First-principles data

PBEsol+DMFT run on hexagonal NiTaP2 in P63/mmc finished: largest persistent d-electron local moment in the paramagnet = 0.020 Bohr magnetons, instantaneous d-shell moment (maximum over sites) = 1.020 Bohr magnetons, quasiparticle mass enhancement = 1.082
PBEsol+DMFT run on Zr3Pd4As4 in I-42m finished: largest persistent d-electron local moment in the paramagnet = 0.000 Bohr magnetons, instantaneous d-shell moment (maximum over sites) = 0.828 Bohr magnetons
PBEsol+DMFT run on rhombohedral MnRu2Sb in R-3m finished: largest persistent d-electron local moment in the paramagnet = 3.670 Bohr magnetons, instantaneous d-shell moment (maximum over sites) = 3.809 Bohr magnetons
PBEsol+DMFT run on cubic TaZrMn4 in F-43m, same cell size and shape as HfZrMn4 finished: largest persistent d-electron local moment in the paramagnet = 0.880 Bohr magnetons, instantaneous d-shell moment (maximum over sites) = 2.206 Bohr magnetons, quasiparticle mass enhancement = 1.877
PBEsol+DMFT run on tetragonal RuPdAs in P4/nmm finished: largest persistent d-electron local moment in the paramagnet = 0.230 Bohr magnetons, instantaneous d-shell moment (maximum over sites) = 1.497 Bohr magnetons, quasiparticle mass enhancement = 1.202
PBEsol+DMFT run on tetragonal SrRuP in P4/nmm finished: largest persistent d-electron local moment in the paramagnet = 0.040 Bohr magnetons, instantaneous d-shell moment (maximum over sites) = 1.418 Bohr magnetons, quasiparticle mass enhancement = 1.052
PBEsol+DMFT run on rhombohedral YVN2 in R-3m, same cell size and shape as YTaN2 finished: largest persistent d-electron local moment in the paramagnet = 1.057 Bohr magnetons, instantaneous d-shell moment (maximum over sites) = 1.962 Bohr magnetons, quasiparticle mass enhancement = 2.301
PBEsol+DMFT run on Ag2TiCrS4 in P2/m finished: largest persistent d-electron local moment in the paramagnet = 3.002 Bohr magnetons, instantaneous d-shell moment (maximum over sites) = 3.255 Bohr magnetons
PBEsol+DMFT run on monoclinic NiBi2 in C2/m, ε_[001] = +1.6%, uniaxial finished: largest persistent d-electron local moment in the paramagnet = 0.044 Bohr magnetons, instantaneous d-shell moment (maximum over sites) = 0.962 Bohr magnetons, quasiparticle mass enhancement = 1.151
PBEsol+DMFT run on monoclinic NiC2N2SeS in Cm, ε_[010] = +1.5%, uniaxial finished: largest persistent d-electron local moment in the paramagnet = 1.755 Bohr magnetons, instantaneous d-shell moment (maximum over sites) = 1.839 Bohr magnetons
PBEsol+DMFT run on NbPt2 in Immm, +0.8% biaxial strain in the (001) plane finished: largest persistent d-electron local moment in the paramagnet = 0.107 Bohr magnetons, instantaneous d-shell moment (maximum over sites) = 1.722 Bohr magnetons, quasiparticle mass enhancement = 1.065
PBEsol+DMFT run on orthorhombic MnCuPtAu in Pmmm finished: largest persistent d-electron local moment in the paramagnet = 3.978 Bohr magnetons, instantaneous d-shell moment (maximum over sites) = 4.062 Bohr magnetons
PBEsol+DMFT run on Ru7Al2 in P-3m1, on the lattice of Fe7Al2 finished: largest persistent d-electron local moment in the paramagnet = 0.534 Bohr magnetons, instantaneous d-shell moment (maximum over sites) = 1.610 Bohr magnetons, quasiparticle mass enhancement = 1.390
PBEsol+DMFT run on NbMoSSe3 in P3m1 finished: largest persistent d-electron local moment in the paramagnet = 0.236 Bohr magnetons, instantaneous d-shell moment (maximum over sites) = 1.758 Bohr magnetons, quasiparticle mass enhancement = 1.147
PBEsol+DMFT run on cubic V3PdN in Pm-3m finished: largest persistent d-electron local moment in the paramagnet = 0.442 Bohr magnetons, instantaneous d-shell moment (maximum over sites) = 1.921 Bohr magnetons, quasiparticle mass enhancement = 1.581
PBEsol+DMFT run on NiAs-type VP in P63/mmc, started as NiAs type finished: largest persistent d-electron local moment in the paramagnet = 0.267 Bohr magnetons, instantaneous d-shell moment (maximum over sites) = 1.870 Bohr magnetons, quasiparticle mass enhancement = 1.344
PBEsol+DMFT run on orthorhombic TiMo5 in Cmmm, same cell size and shape as VMo5 finished: largest persistent d-electron local moment in the paramagnet = 0.024 Bohr magnetons, instantaneous d-shell moment (maximum over sites) = 1.746 Bohr magnetons, quasiparticle mass enhancement = 1.098
PBEsol+DMFT run on C54-titanium disilicide finished: largest persistent d-electron local moment in the paramagnet = 0.066 Bohr magnetons, instantaneous d-shell moment (maximum over sites) = 1.638 Bohr magnetons, quasiparticle mass enhancement = 1.095
PBEsol+DMFT run on tetragonal FePdCu2 in P4mm, ε_[100] = +1%, uniaxial finished: largest persistent d-electron local moment in the paramagnet = 2.623 Bohr magnetons, instantaneous d-shell moment (maximum over sites) = 2.795 Bohr magnetons
PBEsol+DMFT run on monoclinic Sr2CrNbO6 in C2/m, ε_[010] = +2%, uniaxial (remark: not the ground state) finished: largest persistent d-electron local moment in the paramagnet = 2.885 Bohr magnetons, instantaneous d-shell moment (maximum over sites) = 3.043 Bohr magnetons
PBEsol+DMFT run on trigonal Cr2FeIr9 in P-3m1 finished: largest persistent d-electron local moment in the paramagnet = 1.633 Bohr magnetons, instantaneous d-shell moment (maximum over sites) = 2.351 Bohr magnetons, quasiparticle mass enhancement = 1.868
PBEsol+DMFT run on rhombohedral CrCu3TeSe3 in R3m finished: largest persistent d-electron local moment in the paramagnet = 1.476 Bohr magnetons, instantaneous d-shell moment (maximum over sites) = 2.416 Bohr magnetons, quasiparticle mass enhancement = 2.408
PBEsol+DMFT run on MoWSe3Te in P3m1 finished: largest persistent d-electron local moment in the paramagnet = 0.000 Bohr magnetons, instantaneous d-shell moment (maximum over sites) = 1.767 Bohr magnetons
PBEsol+DMFT run on monoclinic Zr4VWN6 in C2/m (remark: not the ground state) finished: largest persistent d-electron local moment in the paramagnet = 2.387 Bohr magnetons, instantaneous d-shell moment (maximum over sites) = 2.664 Bohr magnetons